First-principles data

Within r2SCAN+rVV10, HfSnBi (P4/nmm) is found to have a C11 of 153 GPa, a C12 of 76.1 GPa, a C13 of 48.9 GPa, a C33 of 177 GPa, a C44 of 48.2 GPa and a C66 of 89.8 GPa.

Within r²SCAN, HfTi3Cu2 (P4mm) is found to have a V_zz at the Hf nucleus of -8.26 ×10²¹ V/m², an EFG asymmetry parameter η at the Hf site of 0.00, a magnitude of C_Q(Hf) of 673 MHz and a maximum hafnium nuclear quadrupole resonance (NQR) frequency of 144 MHz.

HfZr2Al (P4/mmm) was studied in r²SCAN, where its energy width ΔE of the hyperbolic window equals 0.00 eV and its mean interband ε″ (800–2500 nm) equals 35.

Ti4N3 (I4/mmm) was studied in r²SCAN, where its interband contribution to ε_2 at 3 eV equals 9.0 and its interband contribution to ε_2 at 5 eV equals 8.7.

BaSbF5 (Pbcm) was studied in r²SCAN, where its first-order pressure coefficient of the electronic gap equals -10.3 meV/GPa, its theoretical V(dE_g/dV) equals 0.31 eV, its theoretical dE_g^dir/d ln V equals -0.61 eV and its inverse volume compressibility equals 29.9 GPa.

Co2CrSi (Fm-3m) was studied in r²SCAN, where its CIELAB lightness equals 74, its CIE a* equals 2, its CIELAB yellow-blue coordinate b* equals -7 and its chroma (C*_ab) equals 7.

Within r²SCAN, Hf3Zr3CoAs2 (P-62m) is found to have an interband contribution to ε_2 at 3 eV of 14 and an interband contribution to ε_2 at 5 eV of 11.

Nb2CP MAX phase was studied in r²SCAN, where its real dielectric function ε_1(633 nm) equals -0.03 and its ε_2 at 633 nm equals 20.